DFT results

| formula | space group | case | theory | E_surf [J m-2] |
|---|---|---|---|---|
| LaNi2In | R-3m | (11-20) surface, 8.8 Å film | GGA-PBEsol | 1.27 |